Simulation summary

amorphous Al2O3 with 7.2 OH per nm², reaction [C5HF6O2]* + Mo(CO)6 → [C5HF6O2]Mo(CO)5* + CO at a full inhibitor layer of hexafluoroacetylacetone (enol) (bound by Hhfac + OH* → C5HO2F6* + H2O; 2.7 per nm²), 1.11 nm² cell, gas at 10 Pa / transition-state theory on r²SCAN+rVV10 (remark: not checked against measurements; from a constrained structure, not a true saddle; one patch of a glass that a learned potential made; the slab has a lower form; with estimated vibrations) / log10 of the net rate per site in s⁻¹, ignoring competing reactions (150 °C): -18.4 / log10 of the net rate per site in s⁻¹, ignoring competing reactions (250 °C): -14.9 / log10 of the net rate per site in s⁻¹, ignoring competing reactions (350 °C): -12.5
amorphous HfO2 with 6.7 OH per nm², tetrakis(dimethylamido)titanium adsorbed, 1.19 nm² cell, gas at 10 Pa / transition-state theory on optB88-vdW//r²SCAN+rVV10 (remark: not checked against measurements; includes a rearrangement of the surface; one patch of a glass that a learned potential made) / log10 of the equilibrium fractional coverage by the intact molecule, ignoring reactions (250 °C): -3.1
dissociative electron attachment to gas-phase CrO2Cl yielding Cl⁻ and CrO2 / ωB97M-V//ωB97X-D3(BJ) (remark: not checked against measurements; the double hybrid and the other functionals disagree) / thermochemical threshold energy at 0 K: -0.12 eV
Zr(OH)⁻ + O dissociation channel of electron attachment to an isolated ZrO(OH) molecule / B2GP-PLYP-D3(BJ)//ωB97X-D3(BJ) (remark: not checked against measurements; spin-contaminated) / thermochemical threshold energy at 0 K: 7.47 eV
non-crystalline InGaZnO4 formed by cooling at 270 kelvin per picosecond, In atom (bonded to 6 O at 2.09 to 2.35 Å), pristine, quenched model 6 / LAK on r²SCAN geometries (remark: such values missed their lab check, which had only other elements; a learned potential made the glass) / quadrupole coupling C_Q of ¹¹⁵In: 211 MHz
silanol-terminated SiO2 (α-cristobalite, (101) face) with 4.9 single ≡Si–OH sites per nm², C atom (in C9H24N3Zr; bonded to 2 H, N and C; one of 3 alike) of the adsorbed product of the step O-H* + Zr(NEtMe)4 → O-Zr(NEtMe)3* + HNEtMe, adsorption density 0.61 nm⁻² / r²SCAN ΔSCF on r²SCAN+rVV10 geometries (remark: its lab check passed, but had no case like this; the product may have lower forms) / core-level C 1s binding energy (from the vacuum level of the adsorbate-free surface, calibrated to one measured line): 290.85 eV
zinc blende AlN with Ca on 4.17% of the cation sites and Si on 4.17% of the cation sites, stress-free, one quasi-random Al44Ca2Si2N48 cell / r²SCAN+rVV10 (remark: not checked against measurements) / energy relative to the wurtzite phase: 63.5 meV per formula unit
CO2* → CO* + O* on Mo(110) with 10.7 × 10¹⁴ O atoms/cm² present beforehand, in-plane cell area 1.12 nm² / RPBE//rev-vdW-DF2 (remark: the layer has a lower arrangement that the search missed; the reactant is unbound in this method, so this means little) / activation barrier from the adsorbed reactant: 0.22 eV